* AlNiP [F$\bar{4}$3m], (110) surface plane, thickness t = 7.7 Å: hybrid DFT (HSE06) mean density of states in a window of roughly ±0.2 eV centred on E$_{F}$ 0.142 states/eV per atom
* CuGa$_{5}$Pd$_{6}$ [P2/m]: hybrid DFT (HSE06) computed band gap E$_{g}$ 0.0 eV
* As$_{4}$GaIn$_{3}$ [Pmm2], lead-on-indium substitution ($\mathrm{Pb_{In}}$) (site 2 of 2), site fraction 1/12: PBEsol+D3(BJ) computed highest occupied to lowest unoccupied eigenvalue gap 0.000 eV
* AgPd$_{3}$Ti$_{2}$ [P4mm], zinc-on-silver substitution ($\mathrm{Zn_{Ag}}$), site fraction 1/4: DFT (r2SCAN) substitution energy -0.7 eV
* HfNiP [P$\bar{6}$m2], copper-on-nickel substitution ($\mathrm{Cu_{Ni}}$), site fraction 1/12: hybrid DFT (HSE06) mean density of states in a window of roughly ±0.4 eV centred on E$_{F}$ 0.375 states/eV per atom
* Ag$_{3}$Cu [P4/nmm], (101) surface plane, thickness t = 8.4 Å: r2SCAN+SOC (remark: doubtful: it includes the strain energy of another functional's geometry) γ$_{surf}$ 1.2 J/m2
* BrF$_{2}$NaSn [P2$_{1}$/m], (010) surface plane, thickness t = 6.1 Å: HSE12s computed band gap E$_{g}$ 4.5 eV
* tetragonal CdRh4Zn2Ge [P4/mmm]: BEEF-vdW mean density of states in a window of roughly ±0.4 eV centred on E$_{F}$ 0.372 states/eV per atom
* Al5As2Sb3 [Cm], neutral Al vacancy (site 2 of 5), 70-atom cell, from the pure elements: DFT-PBEsol defect formation enthalpy ΔH$_{f}$ 3.3 eV
* BaF$_{6}$MgPb [Cmcm]: DFT (LDA) (remark: doubtful: it includes the strain energy of another functional's geometry) mixing enthalpy with respect to I4/mmm Ba$_{2}$MgF$_{6}$ and I4/mmm Pb$_{2}$MgF$_{6}$ -13.33 meV per atom
* MgNiO$_{3}$ [R$\bar{3}$], neutral magnesium-on-nickel antisite ($\mathrm{Mg_{Ni}}$), simulation box of 40 atoms: PBEsol+U net magnetic moment of the simulation cell (spin only) 2 μ_B, maximum local spin moment 0.265 μ_B
* F$_{6}$KPt [R$\bar{3}$m]: DFT (r2SCAN) mean density of states in a window of roughly ±0.4 eV centred on E$_{F}$ 0.911 states/eV per atom
* Ni$_{3}$Pt$_{5}$Si$_{8}$ [Pm], ruthenium-on-nickel substitution ($\mathrm{Ru_{Ni}}$) (site 1 of 3), site fraction 1/6: hybrid DFT (HSE06) (remark: doubtful: it includes the strain energy of another functional's geometry) substitution energy -0.8 eV
* Si$_{4}$Ti$_{2}$V$_{3}$ [P2$_{1}$/c], (010) surface plane, thickness t = 12.8 Å: DFT-PBEsol mean density of states in a window of roughly ±0.2 eV centred on E$_{F}$ 0.657 states/eV per atom
* SeSi$_{2}$, neutral selenium-on-silicon antisite ($\mathrm{Se_{Si}}$) (next to 2 Se and 2 Si) in a sheet, simulation box of 24 atoms: DFT (r2SCAN) (remark: doubtful) EA 4.8 eV
* Bi$_{3}$SiTe$_{4}$Y$_{8}$ [R$\bar{3}$m]: DFT-PBEsol mean density of states in a window of roughly ±0.4 eV centred on E$_{F}$ 0.356 states/eV per atom
* Nb2Pd [I4/mcm], (101) surface, 6.0 Å film: DFT-PBEsol γ$_{surf}$ 2.3 J/m2
* Pt$_{12}$TaY$_{3}$ [P4/mmm], neutral vacancy on the platinum sublattice ($\mathrm{V_{Pt}}$) (site 2 of 5), 32-atom supercell, referenced to the pure elements: MACE-MPA-0 (machine-learned potential) defect formation enthalpy ΔH$_{f}$ 2.0 eV
* BrCl$_{5}$PtTl$_{2}$ [I4mm]: MACE-MPA-0 (machine-learned potential) volume 30 Å^3/atom
* Hf$_{2}$O$_{8}$TiW [Imm2]: DFT-PBEsol speed of sound (longitudinal, polycrystalline) 6.469 km s⁻¹, shear sound speed (polycrystalline) 3.349 km s⁻¹, Debye characteristic temperature from elastic data 492.3 K
* Hf$_{3}$SSe$_{9}$Zr$_{2}$ [P3m1], neutral vacancy on the zirconium sublattice ($\mathrm{V_{Zr}}$) (site 2 of 2), simulation box of 45 atoms: r2SCAN+D3(BJ) (remark: doubtful: the moment doesn't fit the electron count, so bands are partly filled on this k-mesh) net magnetic moment of the simulation cell (spin only) 2.304 μ_B, maximum local spin moment 0.309 μ_B
* Co$_{2}$Fe [C2/m], (110) surface plane, thickness t = 6.8 Å: hybrid DFT (HSE06) computed band gap E$_{g}$ 0.0 eV
* As$_{2}$HgK$_{2}$Na$_{2}$ [R$\bar{3}$m], (11$\bar{2}$0) surface plane, thickness t = 13.3 Å: WC (remark: doubtful: it includes the strain energy of another functional's geometry) γ$_{surf}$ 0.3 J/m2
* AsBiTe$_{3}$ [P2$_{1}$/m]: HISS (remark: doubtful) conduction-band effective mass 0.18 m₀
* TiCu2Al [Fm-3m]: DFT-PBEsol mean density of states in a window of roughly ±0.4 eV centred on E$_{F}$ 0.469 states/eV per atom
* Hf$_{3}$N$_{2}$Zr [P$\bar{3}$m1], oxygen-on-nitrogen substitution ($\mathrm{O_{N}}$) (next to 6 Hf), site fraction 1/12: DFT-PBEsol substitution energy -1.3 eV
* CCrNZr [R3m], (11$\bar{2}$0) surface plane, thickness t = 4.7 Å: DFT (r2SCAN) (remark: not the ground state) computed band gap E$_{g}$ 0.0 eV
* NbS$_{2}$Se$_{2}$W [P3m1], neutral vacancy on the selenium sublattice ($\mathrm{V_{Se}}$) (site 4 of 4), simulation box of 48 atoms: optB88-vdW mean density of states in a window of roughly ±0.4 eV centred on E$_{F}$ 0.335 states/eV per atom
* FInO$_{3}$Se [P$\bar{1}$], (100) surface plane, thickness t = 8.2 Å: TASK ionization energy 7.9 eV
* Cu$_{2}$RuY$_{4}$Zn [R$\bar{3}$m], (11$\bar{2}$0) surface plane, thickness t = 7.3 Å: DFT (r2SCAN) work function Φ 3.4 eV
* Sc4FeGa, (010) film, about 12 Å thick (on the ordered crystal's own axes), with Mg for the outermost Sc: hybrid DFT (HSE06) mean density of states in a window of roughly ±0.2 eV centred on E$_{F}$ 0.679 states/eV per atom
* GeMoSi [P3$_{2}$12]: PBEsol+DMFT largest persistent d-electron local moment in the paramagnet 0.059 μ_B, largest equal-time local magnetic moment of any d shell 1.700 μ_B